Q: What does PBE+D3(BJ) give for Se substituting for I in MoPI (P63mc) (12.5% Se)?
A: The density of states within about 0.4 eV of the Fermi energy is 0.223 states/eV per atom.

Q: What does PBEsol give for a neutral Mo vacancy in WMoN2 (P3m1) (36-atom cell)?
A: The density of states within about 0.4 eV of the Fermi energy is 0.541 states/eV per atom.

Q: What does PBE give for Ti₈C₃N (No. 21)?
A: The density of states within about 0.4 eV of the Fermi energy is 0.667 states/eV per atom.

Q: What does LDA give for the point defect Br_Te (next to 3 W) in WVS₂Te₂ (No. 156) (12.5% Br)?
A: The density of states within about 0.4 eV of the Fermi energy is 0.510 states/eV per atom, the spin polarization ratio near the Fermi energy is -7.46 %, the total spin moment per cell is 1.56 μ_B and the maximum site-projected spin moment is 0.329 μ_B.

Q: What does AM05 give for Pd (Fm-3m) (remark: doubtful)?
A: The density of states within about 0.4 eV of the Fermi energy is 1.679 states/eV per atom.

Task: estimate the PBEsol result for Pb₂ZrTaO₆ (No. 123).
Answer: density of states within about 0.4 eV of the Fermi energy 0.374 states/eV per atom

Q: What does r²SCAN give for a sheet of W2TaMoSe8 (remark: doubtful)?
A: The density of states within about 0.4 eV of the Fermi energy is 0.347 states/eV per atom.

Q: What does r²SCAN give for the point defect Vac_Nb⁰ in A15 Nb₃Ga (No. 223) (32-atom cell)?
A: The density of states within about 0.4 eV of the Fermi energy is 1.047 states/eV per atom.

Q: What does LDA give for the point defect Moᵢ⁰ in TiMoS₂Se₂ (No. 156) (24-atom cell)?
A: The density of states within about 0.4 eV of the Fermi energy is 0.377 states/eV per atom.

Task: estimate the PBE result for the point defect Ni_Ag (site 2 of 4) in silver aluminum telluride (AgAlTe₂) (No. 6) (1 in 8).
Answer: density of states within about 0.4 eV of the Fermi energy 0.446 states/eV per atom

Q: What does GFN1-xTB (tight binding) give for the point defect B_C in Si₂CGe (No. 31) (12.5% B)?
A: The density of states within about 0.4 eV of the Fermi energy is 0.072 states/eV per atom.

Q: What does PBEsol give for the point defect Al_Sn in Nb₆InSn (No. 200) (1 in 4) (remark: doubtful: the average over energy may be far from the value at the Fermi level itself, and can even change the other way)?
A: The density of states within about 0.4 eV of the Fermi energy is 1.219 states/eV per atom.

Q: What does r²SCAN give for TiRuO₄ (No. 113)?
A: The density of states within about 0.4 eV of the Fermi energy is 0.482 states/eV per atom.

Q: What does r²SCAN give for a neutral Cd vacancy in Na2CdPb (F-43m) (32-atom cell)?
A: The density of states within about 0.4 eV of the Fermi energy is 0.210 states/eV per atom.

Q: What does PBEsol give for C substituting for N (next to 3 Ti and 3 V) in VZrTiN3 (P3m1) (1 in 12)?
A: The density of states within about 0.4 eV of the Fermi energy is 0.451 states/eV per atom.

Task: estimate the RPBE result for the point defect Si_Ga (4-fold site) in Pt₃Ga₇ (No. 229) (1 in 28).
Answer: density of states within about 0.4 eV of the Fermi energy 0.222 states/eV per atom

Task: estimate the PBEsol result for a neutral C vacancy (site 1 of 3) in Si3C2Ge (Pmm2) (24-atom cell).
Answer: density of states within about 0.4 eV of the Fermi energy 0.180 states/eV per atom

Task: estimate the LDA result for the point defect P_Se in PdTeSe (No. 156) (25% P).
Answer: density of states within about 0.4 eV of the Fermi energy 0.394 states/eV per atom

Task: estimate the r²SCAN result for the point defect Ge_Sb (next to 1 B and 3 Ga) in GaBSb₂ (No. 160) (7.14% Ge).
Answer: density of states within about 0.4 eV of the Fermi energy 0.101 states/eV per atom

Task: estimate the PBE result for a neutral Zr-on-Ti antisite in ZrTiSi4 (Amm2) (30-atom cell).
Answer: density of states within about 0.4 eV of the Fermi energy 0.275 states/eV per atom

Task: estimate the PBE result for the point defect Zn_Co in CoAl₂ (No. 164) (12.5% Zn).
Answer: density of states within about 0.4 eV of the Fermi energy 0.701 states/eV per atom, spin polarization ratio near the Fermi energy -40.41 %, total spin moment per cell 9.22 μ_B and maximum site-projected spin moment 1.495 μ_B

Task: estimate the r2SCAN+rVV10 result for the point defect Ge_Sn (next to 7 La and 2 Sn) in La₃Sn₄ (No. 11) (1 in 16).
Answer: density of states within about 0.4 eV of the Fermi energy 0.438 states/eV per atom

Q: What does optB88-vdW give for Ni substituting for Ag (site 2 of 3) in Ag3Cu3Sn2 (Pm) (8.33% Ni)?
A: The density of states within about 0.4 eV of the Fermi energy is 0.264 states/eV per atom.

Q: What does LAK give for δ-tungsten mononitride (No. 187)?
A: The density of states within about 0.4 eV of the Fermi energy is 0.512 states/eV per atom.

Q: What does PBE+D2 give for a neutral Ti vacancy in TiN (I4/mmm) (under +3.6% of biaxial strain in the (001) plane, 32-atom cell)?
A: The density of states within about 0.4 eV of the Fermi energy is 0.451 states/eV per atom.

Q: What does PBEsol give for the point defect Vac_Sn⁰ (next to 3 C) in Sn₃Si₅C₄Ge₄ (No. 156) (48-atom cell)?
A: The density of states within about 0.4 eV of the Fermi energy is 0.216 states/eV per atom.

Q: What does RPBE give for the point defect Pd_Rh in RhCd₂ (No. 123) (under -0.8% of biaxial strain in the (001) plane, 25% Pd)?
A: The density of states within about 0.4 eV of the Fermi energy is 0.311 states/eV per atom.

Task: estimate the LDA result for the point defect Cd_Al (next to 1 N) in Al₃N₂P (No. 156) (16.7% Cd).
Answer: density of states within about 0.4 eV of the Fermi energy 0.167 states/eV per atom

Q: What does vdW-DF-C09 give for PdSb2 (Pa-3)?
A: The density of states within about 0.4 eV of the Fermi energy is 0.346 states/eV per atom.

Q: What does PBE give for the point defect Ag_Au in eta-AuSn₄ (No. 68) (16.7% Ag)?
A: The density of states within about 0.4 eV of the Fermi energy is 0.437 states/eV per atom.

Q: What does PW91 give for MgHf₂N₃I (No. 123)?
A: The density of states within about 0.4 eV of the Fermi energy is 0.210 states/eV per atom.

Q: What does PBE give for the point defect Vac_Ta⁰ (site 1 of 3) in Ta₃NbTi₂C₆ (No. 6) (24-atom cell)?
A: The density of states within about 0.4 eV of the Fermi energy is 0.252 states/eV per atom.